Simulation summary

We ran r²SCAN+rVV10 on a bilayer of WSSe (S-W-Se from the bottom) on MoSe2 in AbA AbA stacking (sites lettered from the bottom, anions in capitals, strained to a common lattice) (remark: not checked against measurements) and found that its total energy relative to the AbA BcB configuration is 73.33 meV per unit cell, its vertical distance between the nearest atomic planes of adjacent layers is 3.800 Å and its dipole potential step (upper vacuum relative to lower vacuum) is 680.1 mV.
When a bilayer of WSSe (Se-W-S from the bottom) on MoSSe (Se-Mo-S from the bottom) in AbA AbA stacking (sites lettered from the bottom, anions in capitals, strained to a common lattice) is calculated with HSE06-D3(BJ) on r²SCAN+rVV10 geometries (remark: not checked against measurements; sensitive to the layer spacing, which this method didn't relax), the total energy relative to the AbA BcB configuration is 122.57 meV per unit cell.
When a bilayer of MoSSe (Se-Mo-S from the bottom) on MoSe2 midway between AbA BcB and AbA CaC stacking (sites lettered from the bottom, anions in capitals, strained to a common lattice) is calculated with r²SCAN+rVV10 (remark: not checked against measurements), the total energy relative to the AbA BcB configuration is 13.82 meV per unit cell, the vertical distance between the nearest atomic planes of adjacent layers is 3.389 Å and the dipole potential step (upper vacuum relative to lower vacuum) is -728.8 mV.
When a bilayer of WSSe (S-W-Se from the bottom) with its upper layer shifted 1/6 of the cell's long diagonal from AbA AbA stacking (sites lettered from the bottom, anions in capitals, AbA BcB is at 1/3) is calculated with r²SCAN+rVV10 (remark: not checked against measurements), the total energy relative to the AbA BcB configuration is 44.37 meV per unit cell, the vertical distance between the nearest atomic planes of adjacent layers is 3.542 Å and the dipole potential step (upper vacuum relative to lower vacuum) is 1370.2 mV.
When a parallel bilayer of MoSe2 on WSe2 in AbA AbA stacking (sites lettered from the bottom, anions in capitals, strained to a common lattice) is calculated with optB86b-vdW (remark: not checked against measurements; sensitive to the choice of valence shells), the total energy relative to the AbA BcB configuration is 73.32 meV per unit cell and the vertical distance between the nearest atomic planes of adjacent layers is 3.797 Å.
We ran r²SCAN+rVV10 on a bilayer of H-WSTe (S-W-Te from the bottom) on MoSe2 in AbA AbA stacking (sites lettered from the bottom, anions in capitals, strained to a common lattice) (remark: not checked against measurements) and found that its total energy relative to the AbA BcB configuration is 79.34 meV per unit cell, its vertical distance between the nearest atomic planes of adjacent layers is 3.774 Å and its dipole potential step (upper vacuum relative to lower vacuum) is 1430.3 mV.
When a parallel bilayer of WS2 on MoS2 midway between AbA BcB and AbA CaC stacking (sites lettered from the bottom, anions in capitals, strained to a common lattice) is calculated with rev-vdW-DF2 in Quantum ESPRESSO on VASP's geometries (remark: not checked against measurements; sensitive to the choice of valence shells), the total energy relative to the AbA BcB configuration is 14.82 meV per unit cell.
We ran rev-vdW-DF2 on a parallel bilayer of H-MoTe2 in AbA AbA stacking (at +1% biaxial strain, sites lettered from the bottom, anions in capitals) (remark: not checked against measurements; sensitive to the choice of valence shells) and found that its total energy relative to the AbA BcB configuration is 96.08 meV per unit cell and its vertical distance between the nearest atomic planes of adjacent layers is 4.169 Å.
When a bilayer of WSSe (S-W-Se from the bottom) on WSe2 in AbA AbA stacking (sites lettered from the bottom, anions in capitals, strained to a common lattice) is calculated with HSE06-D3(BJ) on r²SCAN+rVV10 geometries (remark: not checked against measurements; sensitive to the layer spacing, which this method didn't relax), the total energy relative to the AbA BcB configuration is 142.22 meV per unit cell.
When a bilayer of H-WSTe (S-W-Te from the bottom) on WSe2 midway between AbA BcB and AbA CaC stacking (sites lettered from the bottom, anions in capitals, strained to a common lattice) is calculated with LDA (remark: not checked against measurements), the total energy relative to the AbA BcB configuration is 25.65 meV per unit cell, the vertical distance between the nearest atomic planes of adjacent layers is 3.084 Å and the dipole potential step (upper vacuum relative to lower vacuum) is 1305.4 mV.
When a bilayer of MoSSe (S-Mo-Se from the bottom) in AbA AbA stacking (sites lettered from the bottom, anions in capitals) is calculated with rev-vdW-DF2 (remark: not checked against measurements; sensitive to the choice of valence shells), the total energy relative to the AbA BcB configuration is 77.79 meV per unit cell and the vertical distance between the nearest atomic planes of adjacent layers is 3.701 Å.
We ran optB86b-vdW on a parallel MoS$_{2}$ bilayer at 50% of the in-plane displacement from AbA BcB to AbA CaC (sites lettered from the bottom, anions in capitals) (remark: not checked against measurements; sensitive to the choice of valence shells) and found that its total energy relative to the AbA BcB configuration is 15.43 meV per unit cell and its vertical distance between the nearest atomic planes of adjacent layers is 3.153 Å.
When a parallel bilayer of WSe2 in AbA AbA stacking (at -1% biaxial strain, sites lettered from the bottom, anions in capitals) is calculated with rev-vdW-DF2 (remark: not checked against measurements; sensitive to the choice of valence shells), the total energy relative to the AbA BcB configuration is 70.23 meV per unit cell and the vertical distance between the nearest atomic planes of adjacent layers is 3.794 Å.
We ran HSE06-D3(BJ) on r²SCAN+rVV10 geometries on a parallel bilayer of WS2 in AbA AbA stacking (at +1% biaxial strain, sites lettered from the bottom, anions in capitals) (remark: not checked against measurements; sensitive to the layer spacing, which this method didn't relax) and found that its total energy relative to the AbA BcB configuration is 124.26 meV per unit cell.
When a parallel MoSe$_{2}$ bilayer at 50% of the in-plane displacement from AbA BcB to AbA CaC (at -1% biaxial strain, sites lettered from the bottom, anions in capitals) is calculated with LDA (remark: not checked against measurements), the total energy relative to the AbA BcB configuration is 19.25 meV per unit cell and the vertical distance between the nearest atomic planes of adjacent layers is 3.210 Å.
We ran r²SCAN+rVV10 on a bilayer of H-MoSTe (S-Mo-Te from the bottom) on MoSe2 midway between AbA BcB and AbA CaC stacking (sites lettered from the bottom, anions in capitals, strained to a common lattice) (remark: not checked against measurements) and found that its total energy relative to the AbA BcB configuration is 20.15 meV per unit cell, its vertical distance between the nearest atomic planes of adjacent layers is 3.226 Å and its dipole potential step (upper vacuum relative to lower vacuum) is 1440.2 mV.
We ran r²SCAN+rVV10 on a parallel bilayer of H-WTe2 on H-MoTe2 in AbA CaC stacking (sites lettered from the bottom, anions in capitals, strained to a common lattice) (remark: not checked against measurements) and found that its total energy relative to the AbA BcB configuration is -1.98 meV per unit cell, its vertical distance between the nearest atomic planes of adjacent layers is 3.578 Å, its dipole potential step (upper vacuum relative to lower vacuum) is 86.6 mV, its interlayer shear frequency ω$_{S}$ in the rigid-layer model is 13.7 cm⁻¹, its layer-breathing phonon frequency with the layers treated as rigid is 22.1 cm⁻¹ and its electron transfer from the bottom layer to the top layer is -2.53 ×10¹² cm⁻².